Calculated properties

Compound & Space group & Case & Theory & Result \\
\hline
silver scandium indium bromide (Ag2ScInBr6) & R3 & - & PET-MAD-S 1.6 (machine-learned potential) & ΔHf -1.20 eV/atom \\
CuZn2GaTe4 & I-42m & -1.6% biaxial strain in the (100) plane & r²SCAN & energy difference ΔE with respect to the unstrained lattice 3.309 meV per atom; average in-plane normal stress (+ tensile, − compressive) -1.212 GPa \\